Simulation summary

DFT (PBEsol) predicts that Sr and Ti co-doped wurtzite AlN (8.33% and 8.33% of cation sites, respectively) (stress-free, Al40Sr4Ti4N48 SQS supercell, one configuration) has a longitudinal sound speed along c at open circuit of 9.19 km/s.
r²SCAN+rVV10 gives one Pb atom on free-standing monolayer 1H-MoS2 with a 21.8° tilt boundary of pentagons and heptagons, with S-S bonds (where it lands) a Bader charge of Pb of 1.06 e, a shortest Pb-S distance of 2.67 Å and a shortest Pb-Mo distance of 3.36 Å.
CCSD(T)//ωB97X-D3(BJ) predicts that the gas-phase oxidative addition RhH(CO)3 + HCl → RhH2Cl(CO)3 (remark: the same calculation in ωB97M-V missed its lab check on transition metals' reaction enthalpies) has a reaction enthalpy at 298 K of -31.4 kJ/mol.
rev-vdW-DF2//r²SCAN+rVV10 predicts that NH on hydroxylated α-Al2O3(0001) with 15.3 bridging OH per nm² (coverage 0.73 per nm², reacted: NH2 (with H from the surface, on O)) (remark: not checked against measurements; other products may be lower) has a reactive adsorption energy from the gas (negative if exothermic) of -2.34 eV.
r²SCAN+rVV10 predicts that wurtzite AlN with Ca on 8.33% of the cation sites and Hf on 8.33% of the cation sites ((0001) film at 0% biaxial strain, one quasi-random Al40Ca4Hf4N48 cell) has a density of 4.055 g/cm³, an effective polar phonon frequency (perpendicular to c) of 618 cm-1 and an effective polar phonon frequency (along c) of 541 cm-1.
ωB97M-V/SMD//B3LYP-D4 with 12 explicit outer waters gives the [MoF(OH)(H2O)4]⁺ cation in water (octahedral structure, 2S + 1 = 4) a total intrinsic atomic orbital charge on the outer waters of 0.41 e.
HSE06 hybrid DFT gives Re_{Si} in beta-Si3N4 (P6_3/m, No. 176) (M_tot = 1 μ_B at q = -4, M_tot = 2 μ_B at q = -5, metastable state at q = -5) (remark: one charge is never the lowest (negative U); an unsure charge correction; one charge would lose its carrier to a band; such energies were too low in their lab check) a vertical photoionization energy (electron release from charge -5) of 0.84 eV and a vertical emission energy if radiative (hole capture at charge -5) of 4.92 eV.
r²SCAN ΔSCF on r²SCAN+rVV10 geometries gives an N atom (bonded to 2 H and C, and to Mo of the surface) of intact adsorbed aniline on Mo(110)-(2×1) with 0.5 ML of O in threefold hollow sites (adsorbate coverage of 0.89 per nm²) (remark: not checked against measurements) a core-level N 1s binding-energy shift (relative to N bonded to 2 H and C in gaseous aniline, after adding the adsorbate-free surface's work function) of 0.02 eV, an initial-state part of the N 1s shift (relative to N bonded to 2 H and C in gaseous aniline, after adding the adsorbate-free surface's work function) of 2.45 eV and a final-state (screening) part of the N 1s shift (relative to N bonded to 2 H and C in gaseous aniline, after adding the adsorbate-free surface's work function) of -2.43 eV.
HSE06 on r²SCAN+rVV10 geometries predicts that a free-standing (010) film of 2 cation layers cut from polar orthorhombic (Pca21) ZrO2 (polar axis c, with 2 H2O taken up on each face per 27 Å² cell) (remark: this method missed its lab check; sensitive to the arrangement of H; the k-mesh can miss a band edge) has an ionisation energy (from the bulk band edge, mean of both faces) of 7.81 eV.
r²SCAN+rVV10 gives an inhibitor layer of aniline (bound by aniline + F* → C6H6N* + HF) on amorphous SiO2 with a surface F density of 4.1 nm⁻² (1.45 nm² surface unit cell, packing density 0.7 molecules/nm²) (remark: one patch of a glass that a learned potential made; the slab has a lower form; this layer may not form) a mean length of the N-Si bonds to the surface of 1.69 Å, a mean Bader charge of a molecule's largest adsorbed fragment of -0.77 e and a change in the cell's dipole moment from the uninhibited surface (positive if its positive end points outward) of 0.07 e Å.
r2SCAN meta-GGA gives rhombohedral LiNbO3 (R3c, No. 161) (LiNbO3-type crystal, [2-1-10] compressive loading, cell otherwise free to relax) a transverse strain (along [01-10], at 12% compressive strain) of 4.8 %, a transverse strain (along [01-10], at 14% compressive strain) of 6.4 % and a transverse strain (along [01-10], at 16% compressive strain) of 8.6 %.
RPBE//rev-vdW-DF2 predicts that dissociation of adsorbed SiHCH2CHCH2 into adsorbed SiCH2CHCH2 and an adsorbed H atom on Ni-terminated δ-Ni2Si(100) (axes b < a < c) has an activation barrier from the adsorbed reactant of 0.20 eV.
r²SCAN+rVV10 gives bismuth-doped ZrO2, monoclinic P21/c polymorph, 6.25% cation-site substitution, 1.56% of O sites vacant as compensation (stress-free, Zr30Bi2O63 SQS supercell, one configuration) a mean Born effective charge of Bi of 4.58 e, a mean Born effective charge of Zr of 5.31 e and a mean Born effective charge of O of -2.68 e.
CCSD(T)//PBE0-D3(BJ) gives the gas-phase reaction ZrI2 → ZrI + I (remark: not checked against measurements; a ground state's spin is unsure; spin-orbit coupling is treated only roughly) a bond dissociation enthalpy at 298 K of 388.1 kJ/mol.
r²SCAN+rVV10 predicts that a gain peak (mostly the bend of OH bonded to two Hf) in the infrared difference spectrum (after less before, reacting groups only, field normal to the surface, 20 cm-1 line width) of the step O-H* + O-HfCl3* → (O)2HfCl2* + HCl (earlier: HfCl4 binds at O-H and loses Cl as HCl) on hydroxylated m-HfO2(-111) surface (OH coverage: 2.3 nm⁻² terminal, 2.3 nm⁻² bridging) (A_cell = 1.3 nm²) (remark: not checked against measurements; the product may have lower forms) has an infrared intensity gained (per cell, as that of one line of the same height) of 1.2 km/mol.
rev-vdW-DF2 on r²SCAN+rVV10 geometries predicts that the reaction Si-H + HF → Si-F + H2 of one molecule with one Si-H bond in amorphous SiCN:H dielectric whose H atomic fraction is 21% (represented by Si46N32C26H28) (at one 1.49 Å bond picked as typical, with the attacked Si bonded to H at 1.49, N at 1.81, C at 1.94 and C at 2.13 Å, and the leaving H to 1 Si) (remark: not checked against measurements; the glass is a bond-switching model; this glass's gap and easiest reactions may be those of defects) has an energy of the molecule beside the bond before it reacts (relative to the free gas and the empty glass) of -1.05 eV.
r2SCAN meta-GGA gives Ti substituting for Si at the metastable form of the coincidence interface of C54 TiSi2(001) with N-terminated wurtzite AlN(000-1) (substituting on the most compressed Si site, one antisite atom per 0.79 nm², matched at 4:9 surface cells, rotated by 0.1°, AlN strained by 2.5% and 1.9%, with a the shortest axis and c the longest) (remark: not checked against measurements; an idealized interface, with no sites tried inside the AlN; the clean interface may be only metastable) a segregation energy from a substitutional site in bulk TiSi2 (negative if bound) of 0.35 eV.
r²SCAN+rVV10 gives a surface O atom (bonded to H and Si; 1.0 Å below the surface's top heavy atom; one of 3 alike) of amorphous Si2N2O with 1.7 NH2, 3.4 OH and 3.4 NH per nm² (remark: one small patch, and a learned potential made the glass; the surface is metastable, as it has a lower form) a bond length O-H of 0.96 Å and a bond length O-Si of 1.64 Å.
ωB97M-V//r²SCAN+rVV10 gives the reaction Zr* + 4 F* + 2 HBr(g) → Zr vacancy + ZrF2Br2(g) + 2 HF(g) at a top Zr atom (originally bonded to 6 F) on (100) crystal plane of beta-phase ZrF4, as a surface (A = 1.54 nm² per surface cell) (remark: r2SCAN+rVV10 missed its lab check on which materials etch) an overall reaction energy per atom removed of 3.92 eV.
collision-limit rate theory on ωB97M-V//ωB97X-D3(BJ) gives the gas-phase ligand exchange via proton transfer RhCl(CO)2 + HN(CH3)2 → Rh(N(CH3)2)(CO)2 + HCl (remark: this method missed its lab check on rates; no saddle was found, and the real rate may be far lower; the pair may be trapped as a complex) a log10 of an upper bound on the rate constant in cm³ molecule⁻¹ s⁻¹ (100 °C, high-pressure limit) of -21.3, a log10 of an upper bound on the rate constant in cm³ molecule⁻¹ s⁻¹ (200 °C, high-pressure limit) of -19.1, a log10 of an upper bound on the rate constant in cm³ molecule⁻¹ s⁻¹ (300 °C, high-pressure limit) of -17.6 and a log10 of an upper bound on the rate constant in cm³ molecule⁻¹ s⁻¹ (400 °C, high-pressure limit) of -16.6.
r²SCAN-D4//ωB97X-D3(BJ) gives the dissociative attachment of a free electron to PbOCl2 (gas phase, products PbCl2⁻ and O) (remark: not checked against measurements) a thermochemical threshold energy at 0 K of -0.73 eV.
r²SCAN+rVV10//rev-vdW-DF2 predicts that the AlH3Cl/Cu(111) adsorption system (remark: the same calculation in rev-vdW-DF2 missed its lab check; some starts fell apart, so it may be short-lived) has a formation energy (against Al(s), HCl(g) and H2(g)) of -2.45 eV.
ωB97M-V//r²SCAN+rVV10 gives the reaction Ni(dmae)2* → Ni vacancy + Ni(dmae)2(g) (dmae = 2-dimethylaminoethoxide) at a top Ni atom (originally bonded to 5 Cl) on NiCl2(10-14) (A = 1.44 nm² per surface cell) (remark: not checked against measurements; another spin state is close in energy) a desorption energy of the etch product of 4.56 eV.
ωB97M-V/SMD//B3LYP-D4 gives transition state 2 of the aqueous-phase Ga(OH)2(H2O)-NH2 + HBr reaction (Ga–N scission, cluster model of GaN) (3 further explicit waters, etchant at 1 mol/L, its parts already together, a path on which the metal first binds the new group; at this point: Ga-N breaks) a Ga-N Wiberg bond order (bond to the leaving group) of 0.10, an intrinsic atomic orbital charge on the central Ga of 1.14 e and an intrinsic atomic orbital charge on the leaving N of -0.84 e.